Simulation summary

* Hf2 In1 O8 Ta1 (#121): HSE06 hybrid DFT calculated minimum vertical gap between the valence and conduction bands 4.61 eV, calculated energy gap including spin-orbit interaction 4.56 eV
* Cu1 F5 Mo1 (#2): r²SCAN+U modulus of rigidity (G) 22 GPa, Young's modulus 56 GPa
* Bi2 Cl1 O4 Pr1(001) surface (#123): r²SCAN+rVV10 surface energy per unit area 0.53 J/m2
* Fe3Rh5Si2 (P4/mbm): r2SCAN meta-GGA magnetic moment per atom 1.20 μB/atom
* Co1 Fe4 V1 (#123): r2SCAN meta-GGA V/N 11.8 Å3/atom
* NaBa2BiO (P4/mmm): r²SCAN+rVV10 modulus of rigidity (G) 29 GPa, Young's modulus 72 GPa
* LiMgPdSn-type MnFeCoGe(210) surface: r2SCAN meta-GGA surface energy per unit area 1.84 J/m2
* LiCa2CuNi6O16 (P1): r²SCAN+U (remark: the magnetic order is undecided) highest magnetic moment on any atom 1.02 Bohr magnetons, J$_{s}$ 0.04 T
* Li1 Rh1 S2 (#156): r²SCANh formation energy per atom -0.98 eV per atom
* Co9 Nb1 Ta2 (#166): r²SCAN+DMFT at 600 K with a fixed double counting magnetic-ion contribution to the states at the poorer edge of the DMFT gap (0 if there is no gap or a wide band sets it) 0.00 %
* Cu2MgSnS4 (I-4), light: sun, lifetime: 1, gap: HSE06, bands: semilocal: AMSET (on r²SCAN's bands) electron drift mobility in the PV cell 661.5 cm² V⁻¹ s⁻¹, hole mobility μ$_{p}$ in the solar cell 35.3 cm² V⁻¹ s⁻¹
* As1 O1 (#14): r²SCAN+rVV10 V/N 16.3 Å3/atom